DFT results

compound & symmetry & system & theory & remark & highest zone-center phonon frequency [cm-1] \\
\hline
Hf2TiS6 & P-3m1 & - & HSE06+D3(BJ) & without LO-TO splitting & 384 \\
Al$_{4}$P$_{2}$AsSb & P3m1, #156 & - & DFT (r2SCAN) & without LO-TO splitting & 451 \\
RuAuZnSn & F$\bar{4}$3m, #216 & - & MACE-MPA-0 (machine-learned potential) & without LO-TO splitting & 152 \\
K2S & Fm-3m & - & PET-OMAD-S (machine-learned potential) & without LO-TO splitting & 163 \\
La$_{4}$CuAl & P4/mmm, #123 & - & DFT (PBEsol) & without LO-TO splitting & 220 \\
PbTe$_{3}$ & P4/mmm, #123 & - & hybrid DFT (HSE06) & without LO-TO splitting & 129 \\
TiSHI & R3m, #160 & - & HSE06+D3 & without LO-TO splitting & 1016 \\
Hf$_{2}$Si & I4/mcm, #140 & -2% strain applied along the [110] axis & hybrid DFT (HSE06) & without LO-TO splitting & 361 \\
Cu$_{2}$Ga$_{2}$STe$_{3}$ & C2, #5 & under biaxial strain of +2% in the (001) plane, other dimensions fixed & DFT (r2SCAN) & without LO-TO splitting & 276 \\
α-SnO & - & -1% strain applied along the [110] axis & rVV10 & without LO-TO splitting & 445 \\
Al$_{3}$PSb$_{2}$ & Imm2, #44 & under biaxial strain of +4.5% in the (001) plane & DFT (PBEsol) & without LO-TO splitting & 390 \\
Ca$_{2}$GeAl & Cmcm, #63 & - & PET-OMAD-S (machine-learned potential) & without LO-TO splitting & 329 \\
MgSi$_{2}$O$_{5}$ & Cmcm, #63 & - & rigid-ion Morse (force field) & doubtful: it relaxed to a cell whose proportions differ from the given one's by over 8%; without LO-TO splitting & 924 \\
Y$_{2}$In$_{3}$Ga$_{3}$Sb$_{8}$ & P3m1, #156 & - & DFT (PBEsol) & without LO-TO splitting & 209 \\
LiC2O2 & C2/m & +2% biaxial strain in the (010) plane & DFT (r2SCAN) & without LO-TO splitting & 1838 \\
TiS$_{2}$ & P4$_{2}$/mnm, #136 & - & DFT (LDA) & without LO-TO splitting & 422 \\